Computed values

- BaRu4Sb12 (space group Im-3), Fe substituting for Ru, 1 in 8: PBEsol lattice constant a 9.285 Å, mean distance from the doped site to its 6 nearest neighbours 2.563 Å, change in volume per atom -0.641 %
- BaHgSnS₄ (space group No. 40), potassium on the barium site, 1 in 4: r2SCAN lattice constant a 10.98 Å, lattice constant b 10.88 Å, lattice constant c 6.689 Å, mean distance from the doped site to its 8 nearest neighbours 3.323 Å, change in volume per atom -0.242 %
- Ti₂W (space group No. 164): r2SCAN lattice constant a 4.490 Å, lattice constant c 2.800 Å
- HfGaAl₂ (space group No. 69): r2SCAN lattice constant a 5.486 Å, lattice constant b 5.491 Å, lattice constant c 9.010 Å, density 7.396 g/cm³, mean distance to the nearest neighbour 2.743 Å, mean distance from Al to its 12 nearest neighbours 2.897 Å
- YPd₂Al (space group No. 194), cadmium on the aluminum site, 1 in 8: r2SCAN lattice constant a 4.375 Å, lattice constant c 9.112 Å, mean distance from the doped site to its 6 nearest neighbours 2.723 Å, change in volume per atom 0.853 %
- rhombohedral perovskite LaCuO₃, bismuth on the copper site, 1 in 8: r2SCAN lattice constant a 5.573 Å, lattice constant c 13.38 Å, mean distance from the doped site to its 6 nearest neighbours 2.085 Å, change in volume per atom 4.682 %
- Ti3Sb (space group Pm-3m): PBEsol lattice constant a 4.101 Å, density 6.391 g/cm³, mean distance to the nearest neighbour 2.900 Å, shortest distance between two atoms 2.900 Å
- InGa3P2As2 (space group R3m), Sb substituting for As (site 1 of 4), 1 in 12: r2SCAN lattice constant a 4.016 Å, lattice constant c 79.24 Å, mean distance from the doped site to its 4 nearest neighbours 2.637 Å, change in volume per atom 1.031 %